Computed values

We ran rev-vdW-DF2 on Y6Ag4AlGa (I4/mmm, no. 139) (remark: doubtful: it includes the strain energy of another functional's geometry) and found that its enthalpy of mixing ΔH_mix from the P4/mmm end members Y3Ag2Al and Y3Ag2Ga is 3.102 meV/atom.